Computed values

Within DFT (PBEsol), ordered ZnSe0.8Te0.2 (Imm2, No. 44) (remark: doubtful) is found to have a ⟨ε∞⟩ of 7.865 and a direction-averaged n(0) of 2.804.